Simulation summary

CdSn2Se3 in I4/mmm
functional: r²SCAN
theoretical density: 6.224 g/cm3
average nearest-neighbor distance ⟨d$_{NN}$⟩: 2.817 Å
unit-cell edge length a: 4.215 Å
c lattice constant: 17.63 Å
Se-site bond length averaged over the 6 nearest neighbours: 2.966 Å

Sr3Li4Si2 in C2/m
functional: r²SCAN
theoretical density: 2.498 g/cm3
average nearest-neighbor distance ⟨d$_{NN}$⟩: 2.908 Å
unit-cell edge length a: 10.68 Å
unit cell dimension b: 4.928 Å
c lattice constant: 9.479 Å
β angle of the conventional unit cell: 112.5 deg

hexagonal NaSe$_{2}$Yb in P6$_{3}$/mmc, no. 194
functional: HSE
theoretical density: 5.863 g/cm3
average nearest-neighbor distance ⟨d$_{NN}$⟩: 2.874 Å
unit-cell edge length a: 4.039 Å
c lattice constant: 14.20 Å
Na-site bond length averaged over the 6 nearest neighbours: 3.056 Å

triclinic HfPtSe$_{8}$Zr$_{2}$ in P1, no. 1
functional: r2SCAN+D3(BJ)
theoretical density: 6.753 g/cm3
average nearest-neighbor distance ⟨d$_{NN}$⟩: 2.600 Å
unit-cell edge length a: 7.159 Å
unit cell dimension b: 7.241 Å
c lattice constant: 13.23 Å